Simulation summary

r²SCAN run on Pd3Sr4Si (Pmm2) finished: imaginary dielectric function ε2 (interband only) at 3 eV = 8.5, imaginary dielectric function ε2 (interband only) at 5 eV = 3.7
r²SCAN run on AuAs2 (C2/c) finished: imaginary dielectric function ε2 (interband only) at 0.5 eV = 25, imaginary dielectric function ε2 (interband only) at 0.75 eV = 17, imaginary dielectric function ε2 (interband only) at 1 eV = 13, imaginary dielectric function ε2 (interband only) at 1.25 eV = 8.3, imaginary dielectric function ε2 (interband only) at 1.5 eV = 7.6, imaginary dielectric function ε2 (interband only) at 2 eV = 16
r²SCAN run on IrCoFeNb (Pmmm) finished: imaginary dielectric function ε2 (interband only) at 3 eV = 27, imaginary dielectric function ε2 (interband only) at 5 eV = 9.5
r²SCAN run on Ga2ZnAg (Pmna) finished: imaginary dielectric function ε2 (interband only) at 3 eV = 10, imaginary dielectric function ε2 (interband only) at 5 eV = 2.7
r²SCAN run on NiTh2B10 (Pbam) finished: imaginary dielectric function ε2 (interband only) at 0.5 eV = 36, imaginary dielectric function ε2 (interband only) at 0.75 eV = 26, imaginary dielectric function ε2 (interband only) at 1 eV = 21, imaginary dielectric function ε2 (interband only) at 1.25 eV = 21, imaginary dielectric function ε2 (interband only) at 1.5 eV = 18, imaginary dielectric function ε2 (interband only) at 2 eV = 9.9
r²SCAN run on Zn3Y2Si (Pmm2) finished: imaginary dielectric function ε2 (interband only) at 0.5 eV = 50, imaginary dielectric function ε2 (interband only) at 0.75 eV = 45, imaginary dielectric function ε2 (interband only) at 1 eV = 23, imaginary dielectric function ε2 (interband only) at 1.25 eV = 21, imaginary dielectric function ε2 (interband only) at 1.5 eV = 16, imaginary dielectric function ε2 (interband only) at 2 eV = 9.9
r²SCAN+rVV10 run on La3BiNSe (P21/m) finished: imaginary dielectric function ε2 (interband only) at 0.5 eV = 14, imaginary dielectric function ε2 (interband only) at 0.75 eV = 8.0, imaginary dielectric function ε2 (interband only) at 1 eV = 5.7, imaginary dielectric function ε2 (interband only) at 1.25 eV = 4.0, imaginary dielectric function ε2 (interband only) at 1.5 eV = 4.5, imaginary dielectric function ε2 (interband only) at 2 eV = 6.4
r²SCAN run on SnGaAg2Sr (Imm2) finished: imaginary dielectric function ε2 (interband only) at 0.5 eV = 29, imaginary dielectric function ε2 (interband only) at 0.75 eV = 21, imaginary dielectric function ε2 (interband only) at 1 eV = 20, imaginary dielectric function ε2 (interband only) at 1.25 eV = 18, imaginary dielectric function ε2 (interband only) at 1.5 eV = 18, imaginary dielectric function ε2 (interband only) at 2 eV = 22
r²SCAN run on RhTbGe (Pnma) finished: imaginary dielectric function ε2 (interband only) at 0.5 eV = 36, imaginary dielectric function ε2 (interband only) at 0.75 eV = 35, imaginary dielectric function ε2 (interband only) at 1 eV = 31, imaginary dielectric function ε2 (interband only) at 1.25 eV = 23, imaginary dielectric function ε2 (interband only) at 1.5 eV = 18, imaginary dielectric function ε2 (interband only) at 2 eV = 15
r²SCAN run on Nb4Ta3Zr (P4/mmm) finished: imaginary dielectric function ε2 (interband only) at 0.5 eV = 61, imaginary dielectric function ε2 (interband only) at 0.75 eV = 20, imaginary dielectric function ε2 (interband only) at 1 eV = 17, imaginary dielectric function ε2 (interband only) at 1.25 eV = 15, imaginary dielectric function ε2 (interband only) at 1.5 eV = 12, imaginary dielectric function ε2 (interband only) at 2 eV = 9.3
r²SCAN run on AlGa3PtNi3 (R3) finished: imaginary dielectric function ε2 (interband only) at 3 eV = 14, imaginary dielectric function ε2 (interband only) at 5 eV = 11
r²SCAN run on PtLuGe (Pnma) finished: imaginary dielectric function ε2 (interband only) at 3 eV = 11, imaginary dielectric function ε2 (interband only) at 5 eV = 9.2
r²SCAN run on LaMgPt4Ga2 (R-3m) finished: imaginary dielectric function ε2 (interband only) at 0.5 eV = 54, imaginary dielectric function ε2 (interband only) at 0.75 eV = 65, imaginary dielectric function ε2 (interband only) at 1 eV = 57, imaginary dielectric function ε2 (interband only) at 1.25 eV = 32, imaginary dielectric function ε2 (interband only) at 1.5 eV = 28, imaginary dielectric function ε2 (interband only) at 2 eV = 17
r²SCAN run on Nb2RhZn (P4/mmm) finished: imaginary dielectric function ε2 (interband only) at 0.5 eV = 96, imaginary dielectric function ε2 (interband only) at 0.75 eV = 70, imaginary dielectric function ε2 (interband only) at 1 eV = 46, imaginary dielectric function ε2 (interband only) at 1.25 eV = 42, imaginary dielectric function ε2 (interband only) at 1.5 eV = 35, imaginary dielectric function ε2 (interband only) at 2 eV = 20
r²SCAN run on RuMgSi4 (I4/mcm) finished: imaginary dielectric function ε2 (interband only) at 3 eV = 17, imaginary dielectric function ε2 (interband only) at 5 eV = 16
r²SCAN run on SnZrHfN (P-6m2) finished: imaginary dielectric function ε2 (interband only) at 0.5 eV = 38, imaginary dielectric function ε2 (interband only) at 0.75 eV = 42, imaginary dielectric function ε2 (interband only) at 1 eV = 42, imaginary dielectric function ε2 (interband only) at 1.25 eV = 22, imaginary dielectric function ε2 (interband only) at 1.5 eV = 17, imaginary dielectric function ε2 (interband only) at 2 eV = 18
r²SCAN run on Rh2CoZr6 (Amm2) finished: imaginary dielectric function ε2 (interband only) at 0.5 eV = 99, imaginary dielectric function ε2 (interband only) at 0.75 eV = 72, imaginary dielectric function ε2 (interband only) at 1 eV = 58, imaginary dielectric function ε2 (interband only) at 1.25 eV = 40, imaginary dielectric function ε2 (interband only) at 1.5 eV = 32, imaginary dielectric function ε2 (interband only) at 2 eV = 21
r²SCAN run on Ga3In2Zn2 (C2/m) finished: imaginary dielectric function ε2 (interband only) at 0.5 eV = 165, imaginary dielectric function ε2 (interband only) at 0.75 eV = 123, imaginary dielectric function ε2 (interband only) at 1 eV = 85, imaginary dielectric function ε2 (interband only) at 1.25 eV = 59, imaginary dielectric function ε2 (interband only) at 1.5 eV = 43, imaginary dielectric function ε2 (interband only) at 2 eV = 23
r²SCAN+rVV10 run on InYLa2O (P4/mmm) finished: imaginary dielectric function ε2 (interband only) at 0.5 eV = 18, imaginary dielectric function ε2 (interband only) at 0.75 eV = 28, imaginary dielectric function ε2 (interband only) at 1 eV = 23, imaginary dielectric function ε2 (interband only) at 1.25 eV = 25, imaginary dielectric function ε2 (interband only) at 1.5 eV = 33, imaginary dielectric function ε2 (interband only) at 2 eV = 17
r²SCAN run on Rh3S8 (R-3) finished: imaginary dielectric function ε2 (interband only) at 0.5 eV = 8.5, imaginary dielectric function ε2 (interband only) at 0.75 eV = 5.6, imaginary dielectric function ε2 (interband only) at 1 eV = 4.1, imaginary dielectric function ε2 (interband only) at 1.25 eV = 4.5, imaginary dielectric function ε2 (interband only) at 1.5 eV = 6.7, imaginary dielectric function ε2 (interband only) at 2 eV = 18
r²SCAN run on FeCu3S4 (P-43m) finished: imaginary dielectric function ε2 (interband only) at 0.5 eV = 30, imaginary dielectric function ε2 (interband only) at 0.75 eV = 8.0, imaginary dielectric function ε2 (interband only) at 1 eV = 5.9, imaginary dielectric function ε2 (interband only) at 1.25 eV = 3.4, imaginary dielectric function ε2 (interband only) at 1.5 eV = 1.6, imaginary dielectric function ε2 (interband only) at 2 eV = 8.8
r²SCAN run on Ir2VTi (P4/mmm) finished: imaginary dielectric function ε2 (interband only) at 0.5 eV = 75, imaginary dielectric function ε2 (interband only) at 0.75 eV = 38, imaginary dielectric function ε2 (interband only) at 1 eV = 28, imaginary dielectric function ε2 (interband only) at 1.25 eV = 24, imaginary dielectric function ε2 (interband only) at 1.5 eV = 27, imaginary dielectric function ε2 (interband only) at 2 eV = 30
r²SCAN run on AlCuTb (P-62m) finished: imaginary dielectric function ε2 (interband only) at 3 eV = 13, imaginary dielectric function ε2 (interband only) at 5 eV = 7.1
r²SCAN run on AgNiLa2C (P4/mmm) finished: imaginary dielectric function ε2 (interband only) at 3 eV = 6.7, imaginary dielectric function ε2 (interband only) at 5 eV = 4.9